Simulation summary

DFT-PBEsol gives Sc2Zn in I4/mmm (remark: without LO-TO splitting) a highest zone-center phonon of 187 cm-1.
DFT (LDA) predicts that CaPdSnGe in Cmc2_1 has a density of states within about 0.4 eV of the Fermi level of 0.363 states/eV per atom.